Simulation summary

Sr2CuSn6 (space group Amm2) was studied in DFT-r2SCAN, where its unscreened plasma energy of the conduction electrons equals 4.52 eV, its minimum unscreened plasma energy over polarizations equals 1.55 eV, its energy of the lowest plasmon mode equals 12.48 eV, its plasmonic quality factor −ε<sub>1</sub>/ε<sub>2</sub> at 633 nm equals 0.20, its absorptance averaged over the solar spectrum in the opaque limit equals 36 % and its T<sub>lum</sub> (film thickness 10 nm) equals 26 %.